Simulation summary

Q: What does DD-PBE0 on HSE06 geometries give for V(O)–Ge(Si) in quartz (silicon(IV) oxide) [P3_221] (charge -1, spin 1/2, about C1 symmetry, nucleus: O with 2 Si at 1.60 to 1.66 Å, 3.45 Å from the atom with the most spin) (remark: a lower, rearranged state exists)?
A: The isotropic ¹⁷O HFCC is -30.8 MHz, the b(¹⁷O) in A∥ = a + 2b is -1.93 MHz, the ¹⁷O NQCC is -5.74 MHz and the site spin magnetisation (Voronoi-cell integration) is 0.012 electrons.

Q: What does PBEsol on HSE06 geometries give for H(i)–Ti(Hf) in monoclinic hafnium dioxide (charge 0, spin 1/2, about C1 symmetry, nucleus: O with 1 H at 1.80 Å, 2 Hf at 2.05 to 2.11 Å and 1 Ti at 2.09 Å, 2.09 Å from the atom with the most spin)?
A: The isotropic ¹⁷O HFCC is 4.55 MHz, the b(¹⁷O) in A∥ = a + 2b is -1.66 MHz, the ¹⁷O NQCC is -1.06 MHz and the site spin magnetisation (Voronoi-cell integration) is 0.014 electrons.